Simulation summary

BaPtTeO<sub>6</sub> (P312), (11-20) surface plane, 5.3 Å film
functional: HISS
remark: doubtful: it includes the strain energy of another functional's geometry
surface energy γ: 1.37 J m-2

IrIn<sub>2</sub> (I4/mcm), (101) surface plane, 6.4 Å film
functional: HSE
remark: doubtful: it includes the strain energy of another functional's geometry
surface energy γ: 0.86 J m-2

NiAs-type CoSb (P63/mmc), (11-20) surface, 3.8 Å film
functional: HSE
remark: doubtful: it includes the strain energy of another functional's geometry
surface energy γ: 0.59 J m-2

CsBi<sub>2</sub>F<sub>7</sub> (Cmmm), (100) surface plane, 7.3 Å film
functional: r2SCAN+SOC
remark: doubtful: it includes the strain energy of another functional's geometry
surface energy γ: 0.28 J m-2

Pb<sub>2</sub>O<sub>3</sub> (P2<sub>1</sub>/c), (001) surface plane, 7.2 Å film
functional: MACE-MPA-0 (machine-learned potential)
surface energy γ: 0.63 J m-2

Ti2Ta4Nb (P-1), (010) surface, 18.3 Å film
functional: r2SCAN+D3(BJ)-ATM
surface energy γ: 2.82 J m-2

LaPd2Ga (R-3m), (10-10) surface, 7.6 Å film
functional: HISS
remark: doubtful: it includes the strain energy of another functional's geometry
surface energy γ: 1.27 J m-2

TiRhPtAu (I-4m2), (100) surface plane, 11.9 Å film
functional: vdW-DF3-opt1
remark: doubtful: it includes the strain energy of another functional's geometry
surface energy γ: 2.33 J m-2

Pt<sub>2</sub>NiSi<sub>4</sub> (R-3m), (11-20) surface plane, 9.4 Å film
functional: HSE
remark: doubtful: it includes the strain energy of another functional's geometry
surface energy γ: 1.37 J m-2

ordered ScTe<sub>0.5</sub>Se<sub>0.5</sub> (P-6m2), (11-20) surface plane, 3.9 Å film
functional: r²SCAN
surface energy γ: 0.49 J m-2

FeCo<sub>5</sub>Ni<sub>12</sub> (Cmmm), (100) surface plane, 10.4 Å film
functional: HSE
remark: doubtful: it includes the strain energy of another functional's geometry
surface energy γ: 1.83 J m-2

Ga5PAs4 (I-4m2), (100) surface, 7.9 Å film
functional: HSE
surface energy γ: 0.68 J m-2

V<sub>2</sub>W (P6<sub>3</sub>/mmc), (10-10) surface plane, 4.2 Å film
functional: MACE-MPA-0 (machine-learned potential)
surface energy γ: 2.64 J m-2

LaCuRhGe<sub>2</sub> (I-4m2), (100) surface plane, 4.2 Å film
functional: HSE03
remark: doubtful: it includes the strain energy of another functional's geometry
surface energy γ: 1.16 J m-2

Rh4Pt (I4/m), (101) surface, 9.7 Å film
functional: LDA
remark: doubtful: it includes the strain energy of another functional's geometry
surface energy γ: 2.97 J m-2

Ba2Cu6P3 (P-62m), (10-10) surface, 13.3 Å film
functional: GGA-PBEsol
surface energy γ: 0.58 J m-2